First-principles data

Calculations on CuInGeSe4 (space group #82) (+2% biaxial strain in the (001) plane, other dimensions held) with SevenNet-0+D3(BJ) (machine-learned potential) yield an energy difference ΔE with respect to the unstrained lattice of 4.273 meV per atom and a mean in-plane stress σ∥ (positive = tensile) of 1.308 GPa. With Stillinger-Weber (force field), we obtain for cadmium mercury zinc sulfide (CdHg2Zn2S5) (space group #44) (-1.5% biaxial strain in the (010) plane) an energy difference ΔE with respect to the unstrained lattice of 3.835 meV per atom and a mean in-plane stress σ∥ (positive = tensile) of -1.785 GPa. With PBEsol, we obtain for an atomically thin sheet of bismuth indium selenide (BiInSe3) (+3% biaxial strain in its plane) an energy difference ΔE with respect to the unstrained lattice of 12.88 meV per atom and an average in-plane stress σ2D (+ tensile, − compressive) of 2.448 N/m. With PET-OMat-S (machine-learned potential), we obtain for manganese tin nitride (Mn3SnN) (space group #166) (+1.5% biaxial strain in the (0001) plane, other dimensions held) (remark: doubtful) an energy difference ΔE with respect to the unstrained lattice of 3.439 meV per atom and a mean in-plane stress σ∥ (positive = tensile) of 2.832 GPa. Calculations on CaFCl (space group #194) (-1% biaxial strain in the (11-20) plane) with PBE yield an energy difference ΔE with respect to the unstrained lattice of 0.714 meV per atom and a mean in-plane stress σ∥ (positive = tensile) of -0.625 GPa. Calculations on Ba2LaTaO6 (space group C2/m) (-2% biaxial strain in the (001) plane) with PET-OMAD-S (machine-learned potential) yield an energy difference ΔE with respect to the unstrained lattice of 5.170 meV per atom and a mean in-plane stress σ∥ (positive = tensile) of -2.717 GPa. With PBE, we obtain for gamma-tellurium(IV) oxide (-0.75% biaxial strain in the (001) plane) an energy difference ΔE with respect to the unstrained lattice of 0.393 meV per atom and a mean in-plane stress σ∥ (positive = tensile) of -0.301 GPa. With SevenNet-0 (machine-learned potential), we obtain for CeSb (space group Fm-3m) (-1% biaxial strain in the (001) plane) an energy difference ΔE with respect to the unstrained lattice of 2.849 meV per atom and a mean in-plane stress σ∥ (positive = tensile) of -1.422 GPa.